DFT results

Ni4Co15Fe (P4/mmm), at a pressure of 7.5 GPa by MS-B86bl => magnetization M 1.58 μB per atom
Cs3TbF6 (Fm-3m) by PBEsol => magnetization M 0.60 μB per atom
Fe3NiO6 (Cmmm), under uniaxial strain of -4.5% in the [001] direction, other dimensions fixed by PBEsol => magnetization M 0.24 μB per atom
Co2Fe2Mn3 (Fmmm) by PBEsol => magnetization M 1.49 μB per atom